First-principles data

Crystal & Space group & System & Method & Remark & Total magnetic moment per atom [μ_B/atom] \\
\hline
Fe7Pt3PdNi3 & P4mm & on the lattice of Fe7Co3PdNi3 & r2SCAN & doubtful: it relaxed to a cell whose proportions differ from the given one's by over 8% & 1.80 \\
Co$_3$Mn$_5$Nb$_3$Zn & #156 & - & optB88-vdW & - & 0.09 \\